1. NbWMo2 [F-43m, #216], zirconium atom occupying a tungsten lattice site (ZrW), site fraction 1/8: DFT-HSE06 density of states within about 0.4 eV of the Fermi energy 0.463 states/eV per atom
2. ordered GaTa0.25Nb0.75O4 [C2, #5]: SG4 theoretical energy band gap 3.21 eV
3. BaCeN2 [P63/mmc], neutral N interstitial, 32-atom cell, from the pure elements: DFT-r2SCAN (remark: doubtful: it includes the strain energy of another functional's geometry) ΔEf 0.85 eV
4. NbMoAs4 [P2/m, #10]: DFT-PBEsol formation enthalpy -0.44 eV/atom
5. kesterite Cu2ZnSnSe4 [I-4, #82], iodine atom occupying a selenium lattice site (ISe), site fraction 1/20: DFT (LDA) (remark: doubtful: it includes the strain energy of another functional's geometry) substitutional energy 0.35 eV
6. SrCa2Al, (110) film, about 8 Å thick (on the ordered crystal's own axes): PBEsol+D3 density of states within about 0.2 eV of the Fermi energy 0.946 states/eV per atom
7. WSTe [F-43m], Cl substituting for S, 1 in 16: DFT (LDA) (remark: doubtful: it includes the strain energy of another functional's geometry) substitutional energy 0.33 eV
8. Cu2Ag2TiTe4 [C2, #5]: optB88-vdW formation enthalpy -0.25 eV/atom
9. Y2ScGa2 [P4/mbm, #127]: DFT-HSE06 density of states within about 0.4 eV of the Fermi energy 0.644 states/eV per atom
10. NaCd4P3(11-20) slab [R-3m, #166], thickness t = 4.3 Å: PBEsol+D3(BJ) IP 3.37 eV
11. CoAu3Al6 [P3m1, #156]: rev-vdW-DF2 density of states within about 0.4 eV of the Fermi energy 0.252 states/eV per atom
12. HfZrAg(110) slab [P4/mmm, #123], thickness t = 9.0 Å: DFT (LDA) density of states within about 0.2 eV of the Fermi energy 1.285 states/eV per atom
13. Ti4AuN3 [P63/mmc, #194]: DFT-PBEsol density of states within about 0.4 eV of the Fermi energy 0.445 states/eV per atom, arithmetic mean of the Voigt and Reuss shear moduli 119.7 GPa, isotropic Young's modulus in the Voigt–Reuss–Hill (VRH) scheme 306.8 GPa, c11 420.2 GPa, c12 137.2 GPa, c13 146.5 GPa
14. TaNb6Mo2(100) slab [C2/m, #12], thickness t = 4.9 Å: DFT-r2SCAN average nearest-neighbour interatomic distance 2.681 Å, vertical distance between the film's topmost and bottommost nuclei 3.067 Å, min. internuclear distance 2.639 Å
15. CdZnSSe [Pm], (010) surface, 18.1 Å film: DFT-PBEsol E_surf 0.32 J m⁻²
16. LaCoSb2(100) slab [P4/nmm, #129], thickness t = 4.3 Å: WC electron affinity χ 4.02 eV